Calculated properties

Calculations on the reaction O-H* + SiMe2Cl2 → O-SiMe2Cl* + HCl (first ligand exchange) on hydroxylated α-cristobalite SiO2(101) (single silanols, 4.9 OH/nm²) (periodic cell with a 1.63 nm² cross section) with transition-state theory on r2SCAN+rVV10 (remark: this method missed its lab check on barriers) yield a common logarithm of the reaction rate in s⁻¹ per open site under 1 Torr of reactant gas at 100 °C of -5.6, a common logarithm of the reaction rate in s⁻¹ per open site under 1 Torr of reactant gas at 200 °C of -4.4, a common logarithm of the reaction rate in s⁻¹ per open site under 1 Torr of reactant gas at 300 °C of -3.6, a common logarithm of the reaction rate in s⁻¹ per open site under 1 Torr of reactant gas at 400 °C of -3.0, a decadic logarithm of the unimolecular rate constant (s⁻¹) for reaction of the adsorbed complex at 100 °C of 0.2 and a decadic logarithm of the unimolecular rate constant (s⁻¹) for reaction of the adsorbed complex at 200 °C of 2.7.
With transition-state theory on HSE06-D3(BJ)//r2SCAN+rVV10, we obtain for the ligand transfer F* + SiF2Cl2 → Cl* + SiF3Cl, which hands Cl to a top Hf atom (originally bonded to 5 F and 3 O) on fluorinated (-111) facet of m-HfO2 carrying 18.3 F per square nanometre (lateral cell area of 1.31 nm²) (remark: r2SCAN+rVV10 missed its lab check on barriers; the barrier may be largely the molecule's release from another site; the products lie above the transition state; the starting site has a lower form; the surface is metastable, as it has a lower form) a log10 of the gas-surface reaction rate per open site in s⁻¹ at 1 Torr and 150 °C, gas phase as the initial state of -7.0, a log10 of the gas-surface reaction rate per open site in s⁻¹ at 1 Torr and 250 °C, gas phase as the initial state of -5.7, a log10 of the gas-surface reaction rate per open site in s⁻¹ at 1 Torr and 350 °C, gas phase as the initial state of -4.8, a common logarithm of the elementary-step rate constant in s⁻¹ at 150 °C, referenced to the adsorbed state of -1.5, a common logarithm of the elementary-step rate constant in s⁻¹ at 250 °C, referenced to the adsorbed state of 1.0 and a common logarithm of the elementary-step rate constant in s⁻¹ at 350 °C, referenced to the adsorbed state of 2.7.
Calculations on the reaction Si2H6(g) → Si2H5* + H* (dissociative adsorption) at neighbouring atoms of two dimers in one row (bare Ge and bare Ge) on clean Ge(001)-2×1 (2.56 nm² cell) with transition-state theory on r2SCAN+rVV10 (remark: this method missed its lab check on barriers) yield a common logarithm of the barrier-crossing frequency per free site, in s⁻¹, from the gas at 1 Torr and 300 °C of 1.8, a common logarithm of the barrier-crossing frequency per free site, in s⁻¹, from the gas at 1 Torr and 400 °C of 1.7, a common logarithm of the barrier-crossing frequency per free site, in s⁻¹, from the gas at 1 Torr and 500 °C of 1.7, a log k (base 10, s⁻¹) referenced to the adsorbed state, T = 300 °C of 8.2, a log k (base 10, s⁻¹) referenced to the adsorbed state, T = 400 °C of 8.6 and a log k (base 10, s⁻¹) referenced to the adsorbed state, T = 500 °C of 9.0.
With transition-state theory on r2SCAN+rVV10, we obtain for the reaction AsH3(g) + CH3* → AsH2* + CH4(g) (exchange with a surface group; the molecule's H atom bonds to the surface group's C atom, and the rest of the molecule stays on the surface) at a surface In atom on InAs (110) surface, otherwise clean (H bonded to a neighbouring As, A = 1.57 nm² per cell) (remark: not checked against measurements) a common logarithm of the barrier-crossing frequency per free site, in s⁻¹, from the gas at 1 Torr and 400 °C of -0.3, a common logarithm of the barrier-crossing frequency per free site, in s⁻¹, from the gas at 1 Torr and 550 °C of 0.2, a common logarithm of the barrier-crossing frequency per free site, in s⁻¹, from the gas at 1 Torr and 700 °C of 0.5, a log k (base 10, s⁻¹) referenced to the adsorbed state, T = 400 °C of 5.3, a log k (base 10, s⁻¹) referenced to the adsorbed state, T = 550 °C of 6.4 and a log k (base 10, s⁻¹) referenced to the adsorbed state, T = 700 °C of 7.1.
Calculations on the reaction AsH3(g) + CH3* → AsH2* + CH4(g) (exchange with a surface group; the molecule's H atom bonds to the surface group's C atom, and the rest of the molecule stays on the surface) at a surface In atom on InSb (110) surface, otherwise clean (H bonded to a neighbouring Sb, A = 1.80 nm² per cell) with transition-state theory on RPBE//r2SCAN+rVV10 (remark: not checked against measurements) yield a common logarithm of the barrier-crossing frequency per free site, in s⁻¹, from the gas at 1 Torr and 300 °C of -7.9, a common logarithm of the barrier-crossing frequency per free site, in s⁻¹, from the gas at 1 Torr and 400 °C of -6.5 and a common logarithm of the barrier-crossing frequency per free site, in s⁻¹, from the gas at 1 Torr and 500 °C of -5.4.
With transition-state theory on RPBE//r2SCAN+rVV10, we obtain for the etch step SF6(g) → 3 F (each on 1 Ta) + SF3 (near the surface, with no covalent bond to it), where the SF3 is held as a cation (SF6 breaking its S-F bond) on clean Ta-terminated θ-TaN(0001) (lateral cell area of 0.89 nm²) (remark: not checked against measurements; its electronic state is in doubt; the surface is metastable, as it has a lower form) a log10 of the gas-surface reaction rate per open site in s⁻¹ at 1 Torr and 250 °C, gas phase as the initial state of -0.3 and a log10 of the gas-surface reaction rate per open site in s⁻¹ at 1 Torr and 600 °C, gas phase as the initial state of 1.4.
Calculations on the reaction Si-H* + Ge2H6 → Si-GeH3* + GeH4 (ligand exchange on a hydrogen-ended surface; GeH3 = germyl) on Si(100)-2×1 fully terminated by H–Si–Si–H dimers (periodic cell with a 1.18 nm² cross section) with transition-state theory on HSE06-D3(BJ)//r2SCAN+rVV10 with a CCSD(T) cluster correction (remark: not checked against measurements) yield a common logarithm of the reaction rate in s⁻¹ per open site under 1 Torr of reactant gas at 100 °C of -28.6, a common logarithm of the reaction rate in s⁻¹ per open site under 1 Torr of reactant gas at 200 °C of -22.2, a common logarithm of the reaction rate in s⁻¹ per open site under 1 Torr of reactant gas at 300 °C of -17.9, a common logarithm of the reaction rate in s⁻¹ per open site under 1 Torr of reactant gas at 400 °C of -14.9, a decadic logarithm of the unimolecular rate constant (s⁻¹) for reaction of the adsorbed complex at 100 °C of -23.4 and a decadic logarithm of the unimolecular rate constant (s⁻¹) for reaction of the adsorbed complex at 200 °C of -15.7.
With transition-state theory on HSE06-D3(BJ)//r2SCAN+rVV10, we obtain for the reaction N-Ta(NH2)2(NMe2)2* + NH3 → N-Ta(NH2)3(NMe2)* + HNMe2 (co-reactant's ligand exchange; following N-H* + Ta(NMe2)5 → N-Ta(NMe2)4* + HNMe2 and then N-Ta(NMe2)4* + NH3 → N-Ta(NH2)(NMe2)3* + HNMe2 and then N-Ta(NH2)(NMe2)3* + NH3 → N-Ta(NH2)2(NMe2)2* + HNMe2; the grafted Ta is bonded to one NH of the surface) on β-Si3N4(0001) with 6.0 NH2 and 6.0 NH per nm² (1.50 nm² cell) (remark: r2SCAN+rVV10 missed its lab check on barriers) a common logarithm of the reaction rate in s⁻¹ per open site under 1 Torr of reactant gas at 100 °C of -4.1, a common logarithm of the reaction rate in s⁻¹ per open site under 1 Torr of reactant gas at 200 °C of -2.8, a common logarithm of the reaction rate in s⁻¹ per open site under 1 Torr of reactant gas at 300 °C of -2.0, a common logarithm of the reaction rate in s⁻¹ per open site under 1 Torr of reactant gas at 400 °C of -1.3, a decadic logarithm of the unimolecular rate constant (s⁻¹) for reaction of the adsorbed complex at 100 °C of 0.7 and a decadic logarithm of the unimolecular rate constant (s⁻¹) for reaction of the adsorbed complex at 200 °C of 2.9.
With transition-state theory on RPBE//r2SCAN+rVV10, we obtain for the reaction NH3(g) → NH2* + H* (dissociative adsorption; NH2 goes to the Ge atom and H to the Sn atom) at neighbouring atoms of two dimers in one row (bare Ge and bare Sn) on bare germanium (001) wafer surface, 2×1 reconstructed (2.56 nm² slab cell) (remark: r2SCAN+rVV10 missed its lab check on barriers) a common logarithm of the barrier-crossing frequency per free site, in s⁻¹, from the gas at 1 Torr and 300 °C of -5.6, a common logarithm of the barrier-crossing frequency per free site, in s⁻¹, from the gas at 1 Torr and 400 °C of -4.4, a common logarithm of the barrier-crossing frequency per free site, in s⁻¹, from the gas at 1 Torr and 500 °C of -3.6, a log k (base 10, s⁻¹) referenced to the adsorbed state, T = 300 °C of 0.2, a log k (base 10, s⁻¹) referenced to the adsorbed state, T = 400 °C of 2.0 and a log k (base 10, s⁻¹) referenced to the adsorbed state, T = 500 °C of 3.3.
With transition-state theory on RPBE//r2SCAN+rVV10, we obtain for the reaction SbH3(g) → SbH2* + H* (dissociative adsorption; SbH2 goes to the Ga atom and H to the P atom) at two bonded surface atoms (bare Ga and bare P) on clean GaP(110) surface (periodic cell with a 1.25 nm² cross section) (remark: r2SCAN+rVV10 missed its lab check on barriers) a common logarithm of the reaction rate in s⁻¹ per open site under 1 Torr of reactant gas at 400 °C of -4.3, a common logarithm of the reaction rate in s⁻¹ per open site under 1 Torr of reactant gas at 550 °C of -3.0 and a common logarithm of the reaction rate in s⁻¹ per open site under 1 Torr of reactant gas at 700 °C of -2.0.
With transition-state theory on r2SCAN+rVV10, we obtain for the etch step *SnF + HF(g) → *SnF-F + H (on 1 O) (HF splitting its H-F bond; once the site has reacted with 1 HF) on adsorbate-free rutile SnO2(110) (periodic slab with a lateral area of 1.29 nm²) (remark: not checked against measurements; a barrierless path may exist; a higher saddle may lie on the way; sensitive to the slab's thickness) a log10 of the elementary-step rate per free surface site in s⁻¹ from the gas at p = 1 Torr and T = 600 °C of 4.0, a decadic logarithm of the barrier-crossing rate constant in s⁻¹ from the adsorbed state at 25 °C of -1.8, a decadic logarithm of the barrier-crossing rate constant in s⁻¹ from the adsorbed state at 250 °C of 4.5 and a decadic logarithm of the barrier-crossing rate constant in s⁻¹ from the adsorbed state at 600 °C of 7.9.
With transition-state theory on r2SCAN+rVV10, we obtain for the reaction O-AlMe(OiPr)* + H2O → O-Al(OH)(OiPr)* + CH4 (co-reactant's ligand exchange; following O-H* + AlMe2(OiPr) → O-AlMe(OiPr)* + CH4; the grafted Al is bonded to one O and one OH of the surface) on hydroxylated hexagonal La2O3(0001), with 10.0 OH per nm² (1.20 nm² cell) (remark: this method missed its lab check on barriers) a common logarithm of the barrier-crossing frequency per free site, in s⁻¹, from the gas at 1 Torr and 100 °C of -2.3, a common logarithm of the barrier-crossing frequency per free site, in s⁻¹, from the gas at 1 Torr and 200 °C of -1.5, a common logarithm of the barrier-crossing frequency per free site, in s⁻¹, from the gas at 1 Torr and 300 °C of -1.0, a common logarithm of the barrier-crossing frequency per free site, in s⁻¹, from the gas at 1 Torr and 400 °C of -0.6, a log k (base 10, s⁻¹) referenced to the adsorbed state, T = 100 °C of -1.4 and a log k (base 10, s⁻¹) referenced to the adsorbed state, T = 200 °C of 1.5.